Task: estimate the r²SCAN result for Ti4NbN4 (I4/m).
Answer: electric field gradient Vzz at Ti -0.69 ×10²¹ V/m², quadrupole asymmetry parameter for titanium 0.17, size of the Ti NMR quadrupolar coupling CQ 4.10 MHz, maximum titanium nuclear quadrupole resonance (NQR) frequency 0.875 MHz, electric field gradient Vzz at Nb 7.02 ×10²¹ V/m² and quadrupole asymmetry parameter for niobium 0.00

Task: estimate the r²SCAN result for Y₂TaRuSi₂ (P4̄m2).
Answer: electric field gradient Vzz at Y -3.12 ×10²¹ V/m², quadrupole asymmetry parameter for yttrium 0.08, electric field gradient Vzz at Ta 4.84 ×10²¹ V/m², quadrupole asymmetry parameter for tantalum 0.00, size of the Ta NMR quadrupolar coupling CQ 371 MHz and maximum tantalum nuclear quadrupole resonance (NQR) frequency 79.5 MHz

Task: estimate the r²SCAN result for MnFe (Pmma).
Answer: electric field gradient Vzz at Mn 0.99 ×10²¹ V/m², quadrupole asymmetry parameter for manganese 0.06, size of the Mn NMR quadrupolar coupling CQ 7.90 MHz, maximum manganese nuclear quadrupole resonance (NQR) frequency 2.37 MHz, electric field gradient Vzz at Fe -1.87 ×10²¹ V/m² and quadrupole asymmetry parameter for iron 0.03

Q: What does r²SCAN give for La5Ga4Al (P4/mmm)?
A: The electric field gradient Vzz at Al is -0.11 ×10²¹ V/m², the quadrupole asymmetry parameter for aluminum is 0.00, the size of the Al NMR quadrupolar coupling CQ is 0.398 MHz and the maximum aluminum nuclear quadrupole resonance (NQR) frequency is 0.119 MHz.

Q: What does r²SCAN give for Sr₂Ag₃In₂ (Cmcm)?
A: The electric field gradient Vzz at In is -5.75 ×10²¹ V/m², the quadrupole asymmetry parameter for indium is 0.89, the size of the In NMR quadrupolar coupling CQ is 107 MHz and the maximum indium nuclear quadrupole resonance (NQR) frequency is 16.7 MHz.

Task: estimate the r²SCAN+rVV10 result for NH₄Mg(HSO₄)(SO₄)·2H₂O (P1̄).
Answer: electric field gradient Vzz at N -0.70 ×10²¹ V/m², quadrupole asymmetry parameter for nitrogen 0.72, size of the N NMR quadrupolar coupling CQ 0.344 MHz, maximum nitrogen nuclear quadrupole resonance (NQR) frequency 0.321 MHz, electric field gradient Vzz at Mg 0.37 ×10²¹ V/m² and quadrupole asymmetry parameter for magnesium 0.42

Q: What does r²SCAN give for TlAsF₄ (C2)?
A: The electric field gradient Vzz at Tl is 5.80 ×10²¹ V/m², the quadrupole asymmetry parameter for thallium is 0.04, the electric field gradient Vzz at As is -24.4 ×10²¹ V/m², the quadrupole asymmetry parameter for arsenic is 0.14, the size of the As NMR quadrupolar coupling CQ is 183 MHz and the maximum arsenic nuclear quadrupole resonance (NQR) frequency is 91.8 MHz.

Q: What does r²SCAN give for MnNi₃Ga (C2/c)?
A: The electric field gradient Vzz at Mn is -0.87 ×10²¹ V/m², the quadrupole asymmetry parameter for manganese is 0.43, the size of the Mn NMR quadrupolar coupling CQ is 6.98 MHz, the maximum manganese nuclear quadrupole resonance (NQR) frequency is 2.02 MHz, the electric field gradient Vzz at Ga is 0.28 ×10²¹ V/m² and the quadrupole asymmetry parameter for gallium is 0.40.

Task: estimate the r²SCAN result for Hf₃RhPd₂Al₃ (P6̄2m).
Answer: electric field gradient Vzz at Pd -8.43 ×10²¹ V/m², quadrupole asymmetry parameter for palladium 0.00, size of the Pd NMR quadrupolar coupling CQ 134 MHz, maximum palladium nuclear quadrupole resonance (NQR) frequency 40.3 MHz, electric field gradient Vzz at Al -1.21 ×10²¹ V/m² and quadrupole asymmetry parameter for aluminum 0.75

Q: What does r²SCAN+U give for CoZrSbO₆ (P4₂nm)?
A: The electric field gradient Vzz at Co is 19.9 ×10²¹ V/m², the quadrupole asymmetry parameter for cobalt is 0.14, the size of the Co NMR quadrupolar coupling CQ is 202 MHz, the maximum cobalt nuclear quadrupole resonance (NQR) frequency is 43.2 MHz, the electric field gradient Vzz at Zr is 7.73 ×10²¹ V/m² and the quadrupole asymmetry parameter for zirconium is 0.16.

Q: What does r²SCAN give for defect stannite zinc thiogallate?
A: The electric field gradient Vzz at Zn is -1.52 ×10²¹ V/m², the quadrupole asymmetry parameter for zinc is 0.00, the size of the Zn NMR quadrupolar coupling CQ is 4.50 MHz, the maximum zinc nuclear quadrupole resonance (NQR) frequency is 1.35 MHz, the electric field gradient Vzz at Ga is 0.47 ×10²¹ V/m² and the quadrupole asymmetry parameter for gallium is 0.00.

Task: estimate the r²SCAN+rVV10 result for La₄ScTe₇ (Cm).
Answer: electric field gradient Vzz at Sc 0.17 ×10²¹ V/m², quadrupole asymmetry parameter for scandium 0.57, size of the Sc NMR quadrupolar coupling CQ 0.910 MHz and maximum scandium nuclear quadrupole resonance (NQR) frequency 0.188 MHz

Q: What does r²SCAN give for Sr₂CaUO₆ (P2₁/c)?
A: The electric field gradient Vzz at Sr is -5.26 ×10²¹ V/m², the quadrupole asymmetry parameter for strontium is 0.43, the size of the Sr NMR quadrupolar coupling CQ is 38.8 MHz, the maximum strontium nuclear quadrupole resonance (NQR) frequency is 6.37 MHz, the electric field gradient Vzz at Ca is 0.75 ×10²¹ V/m² and the quadrupole asymmetry parameter for calcium is 0.87.

Task: estimate the r²SCAN result for CsKTl2F4 (P2/m).
Answer: electric field gradient Vzz at Cs -3.92 ×10²¹ V/m², quadrupole asymmetry parameter for cesium 0.75, size of the Cs NMR quadrupolar coupling CQ 0.325 MHz, maximum cesium nuclear quadrupole resonance (NQR) frequency 0.065 MHz, electric field gradient Vzz at K 0.96 ×10²¹ V/m² and quadrupole asymmetry parameter for potassium 0.89

Q: What does r²SCAN give for V₃Al₂ (C2/c)?
A: The electric field gradient Vzz at Al is 1.03 ×10²¹ V/m², the quadrupole asymmetry parameter for aluminum is 0.49, the size of the Al NMR quadrupolar coupling CQ is 3.65 MHz and the maximum aluminum nuclear quadrupole resonance (NQR) frequency is 1.05 MHz.

Task: estimate the r²SCAN result for BaRhOF₄ (Pbcm).
Answer: electric field gradient Vzz at Ba 2.84 ×10²¹ V/m², quadrupole asymmetry parameter for barium 0.55, size of the Ba NMR quadrupolar coupling CQ 16.2 MHz, maximum barium nuclear quadrupole resonance (NQR) frequency 8.49 MHz, electric field gradient Vzz at Rh -4.95 ×10²¹ V/m² and quadrupole asymmetry parameter for rhodium 0.55

Task: estimate the r²SCAN result for Ni₈Al₂Sb (C2/m).
Answer: electric field gradient Vzz at Al -0.78 ×10²¹ V/m², quadrupole asymmetry parameter for aluminum 0.79, size of the Al NMR quadrupolar coupling CQ 2.78 MHz, maximum aluminum nuclear quadrupole resonance (NQR) frequency 0.761 MHz, electric field gradient Vzz at Sb -6.33 ×10²¹ V/m² and quadrupole asymmetry parameter for antimony 0.29

Task: estimate the r²SCAN result for YbNiGa2 (Cmcm).
Answer: electric field gradient Vzz at Ni -2.03 ×10²¹ V/m², quadrupole asymmetry parameter for nickel 0.14, size of the Ni NMR quadrupolar coupling CQ 7.95 MHz, maximum nickel nuclear quadrupole resonance (NQR) frequency 3.99 MHz, electric field gradient Vzz at Ga 6.65 ×10²¹ V/m² and quadrupole asymmetry parameter for gallium 0.20

Q: What does r²SCAN give for Na₂Pd₃O₄ (Immm)?
A: The electric field gradient Vzz at Na is -0.45 ×10²¹ V/m², the quadrupole asymmetry parameter for sodium is 0.53, the size of the Na NMR quadrupolar coupling CQ is 1.13 MHz, the maximum sodium nuclear quadrupole resonance (NQR) frequency is 0.589 MHz, the electric field gradient Vzz at O is -6.92 ×10²¹ V/m² and the quadrupole asymmetry parameter for oxygen is 0.25.

Task: estimate the r²SCAN result for Mg₂Rh₄AlSn (P4/mmm).
Answer: electric field gradient Vzz at Sn 1.08 ×10²¹ V/m² and quadrupole asymmetry parameter for tin 0.00

Q: What does r²SCAN+rVV10 give for NaTl₂AcBr₆ (P2₁/c)?
A: The electric field gradient Vzz at Ac is 3.93 ×10²¹ V/m² and the quadrupole asymmetry parameter for actinium is 0.59.

Task: estimate the r²SCAN result for BiRh₃O₆ (Cmmm).
Answer: electric field gradient Vzz at Bi -13.5 ×10²¹ V/m², quadrupole asymmetry parameter for bismuth 0.84, size of the Bi NMR quadrupolar coupling CQ 138 MHz and maximum bismuth nuclear quadrupole resonance (NQR) frequency 21.6 MHz

Q: What does r²SCAN give for Hf2SeS2 (Immm)?
A: The electric field gradient Vzz at S is 0.40 ×10²¹ V/m², the quadrupole asymmetry parameter for sulfur is 0.97, the size of the S NMR quadrupolar coupling CQ is 0.664 MHz and the maximum sulfur nuclear quadrupole resonance (NQR) frequency is 0.380 MHz.

Task: estimate the r²SCAN result for BaBr₂·2H₂O (C2/c).
Answer: electric field gradient Vzz at Ba 8.93 ×10²¹ V/m², quadrupole asymmetry parameter for barium 0.71, size of the Ba NMR quadrupolar coupling CQ 51.0 MHz, maximum barium nuclear quadrupole resonance (NQR) frequency 27.6 MHz, electric field gradient Vzz at O -13.6 ×10²¹ V/m² and quadrupole asymmetry parameter for oxygen 0.80